Computed values

VIr<sub>5</sub> [Cmmm]; DFT (r2SCAN); shear modulus 224 GPa; Young's modulus 555 GPa
SiTeS [P2<sub>1</sub>/c]; AMSET without the carriers' screening of phonons (r2SCAN's bands fitted to HSE06's, with spin-orbit coupling); Seebeck coefficient with 10¹⁹ electrons per cm³ at 600 K by AMSET -465 μV/K; rate at which polar phonons scatter electrons in the pure crystal at 600 K 81.9 per ps